Compound; Space group; Case; Method; Remark; Result
Na2AgCl3; I4/mmm; -; AM05; without LO-TO splitting; ω_max(Γ) 186 cm^-1
(10-10) Sc4Au3Ge surface; R-3m; 4.1 Å thin film; DFT-LDA; doubtful: it includes the strain energy of another functional's geometry; specific surface energy 1.66 J/m²